Calculated properties

Compound, Symmetry, Case, Functional, Surface energy of the lowest termination of (001) at the B-rich limit [J/m²], Work function of the lowest termination of (001) at the B-rich limit [eV]
Ir5TiSc2B2, #127, "face: (0 0 1), rich: B", r2SCAN meta-GGA, 2.13, 2.48